Computed values

* model SiOCH: methylated a-SiO$_{2}$, 2.8 Si-CH$_{3}$ nm⁻², 1.4 OH nm⁻², reaction O-H* + SiMe2(tBu)(NMe2) → O-SiMe2(tBu)* + HNMe2 (SiMe2(tBu)(NMe2) = (tert-butyl)(dimethylamino)dimethylsilane), 1.45 nm² supercell, gas pressure 10 Pa: transition-state theory on r2SCAN+rVV10 (remark: this method missed its lab check on sticking probabilities; one patch of a glass that a learned potential made; the slab may have a lower form) log10 of the net rate per site in s⁻¹, ignoring competing reactions (150 °C) -2.1, log10 of the net rate per site in s⁻¹, ignoring competing reactions (250 °C) -2.4, log10 of the net rate per site in s⁻¹, ignoring competing reactions (350 °C) -2.6, log10 of the net rate per site in s⁻¹, ignoring competing reactions (450 °C) -2.7